First-principles data

Within r2SCAN+rVV10 shifted to the HSE06 gap, Tc2RhO8 (space group C2/m) is found to have a static refractive index n(0) of 5.87, a high-frequency dielectric constant of 34.5, an index of refraction n for 589 nm light of 3.45, a long-wavelength birefringence of 5.438, a birefringence value (Δn) at λ = 589 nm of 1.384 and an energy at which direct absorption first reaches 1 per micrometre of 0.32 eV.

Within r²SCAN, TaPuLa2N5 (space group Cmc21) is found to have a ΔE_f of -1.5 eV/atom.

Within r²SCAN, Zn3Cu4Mg2 (space group C2/m) is found to have a volume-normalised absorption cross-section of a small spherical particle in water over 400–700 nm of 17 μm²/μm³ and a volume-normalised absorption cross-section of a small spherical particle in water over 700–1350 nm of 2.6 μm²/μm³.

MnMo3Ta4 (space group P4/mmm) was studied in r²SCAN, where its ΔE_f equals -0.1 eV/atom.